## NaBiTi2O6 (Imm2)
HSE06 results
E$_f$: -2.5 eV per atom

## Mg5InGa (P4/mmm)
r²SCAN results
crystallographic density D$_x$: 3.234 g cm⁻³
nearest-neighbor distance averaged over all atoms: 2.886 Å
unit-cell edge length a: 4.554 Å
unit cell dimension c: 7.577 Å
⟨d⟩ from the Ga site to its 8 NNs: 2.771 Å